Computed values

At the DFT-r2SCAN level, PtRh2Al4 (Cmmm) shows a ΔH_f of -1.03 eV per atom.
According to r2SCAN+SOC, the indium lutetium aluminum sulfide In2LuAlS6 (R3, #146) has a ΔH_f of -1.24 eV per atom.
According to DFT-r2SCAN, the tantalum zirconium nitride Ta2ZrN3 (Ima2, #46) has a ΔH_f of -1.50 eV per atom.
According to MACE-MPA-0 (machine-learned potential), the strontium arsenide SrAs3 (C2/m, #12) has a ΔH_f of -0.56 eV per atom.
According to DFT (LDA), the zinc indium aluminum selenide ZnInAlSe4 (I-4, #82) (remark: doubtful: it includes the strain energy of another functional's geometry) has a ΔH_f of -0.66 eV per atom.
According to r2SCAN+D3(BJ), S4Se2Zr3 (P31m, #157) has a ΔH_f of -1.78 eV per atom.
At the DFT-HSE06 level, intermetallic Ca2In3Sn (Cm, #8) shows a ΔH_f of -0.45 eV per atom.
At the SCAN level, AsInO2 (R-3m, #166) (remark: doubtful: it includes the strain energy of another functional's geometry) shows a ΔH_f of -1.21 eV per atom.
According to MACE-MPA-0 (machine-learned potential), the yttrium gallium aluminum nitride Y3GaAl2N6 (P3m1, #156) has a ΔH_f of -1.12 eV per atom.
According to DFT-PBEsol, intermetallic BaCaLa2Au (P4/mmm, #123) has a ΔH_f of -0.17 eV per atom.
At the r2SCAN+rVV10 level, the hafnium titanium telluride HfTi2Te6 (P-31m, #162) shows a ΔH_f of -0.87 eV per atom.
According to PBEsol+D3(BJ), Al4In2P3Sb3 (P3m1, #156) (remark: doubtful: it includes the strain energy of another functional's geometry) has a ΔH_f of -0.12 eV per atom.
According to DFT-PBEsol, the barium gold phosphide Ba2AuP (R-3m, #166) has a ΔH_f of -0.83 eV per atom.
According to PET-OMat-S (machine-learned potential), Y3Si2 (P4/mbm) has a ΔH_f of -0.73 eV per atom.
At the r2SCAN+SOC level, Pt3SeTe5 (R3, #146) (remark: doubtful: it includes the strain energy of another functional's geometry) shows a ΔH_f of -0.39 eV per atom.
At the DFT-r2SCAN level, intermetallic AuSnBi (F-43m, #216) shows a ΔH_f of 0.01 eV per atom.
At the DFT-HSE06 level, GaAl3P3Sb (R3m) shows a ΔH_f of -0.52 eV per atom.
According to DFT (LDA), intermetallic BaInAu2Zn (I-4m2, #119) has a ΔH_f of -0.47 eV per atom.
According to DFT (LDA), GeSe4Sr2 (P21/m, #11) (remark: doubtful: it includes the strain energy of another functional's geometry) has a ΔH_f of -1.27 eV per atom.
At the DFT-PBEsol level, Ba2AuCu (P4/mmm) shows a ΔH_f of -0.26 eV per atom.
At the SCAN+rVV10 level, C6HfSi4Zr (Cm, #8) (remark: doubtful: it includes the strain energy of another functional's geometry) shows a ΔH_f of -0.17 eV per atom.
According to MS2, BaGa3Al (I4mm) has a ΔH_f of -0.42 eV per atom.
At the DFT-HSE06 level, intermetallic MgCu5 (P6/mmm, #191) shows a ΔH_f of 0.00 eV per atom.
At the r2SCAN+SOC level, intermetallic TiNbRu (I4mm, #107) shows a ΔH_f of -0.48 eV per atom.